First-principles data

trigonal Sr2MgH6 (strontium magnesium hydride) (#164), ion: H, by: vacancy, directions: 1 by a search for hops corrected in HSE06 (with a learned potential, which alone relaxed some or all structures) → migration barrier for H by vacancies along the easiest path, by HSE06 0.04 eV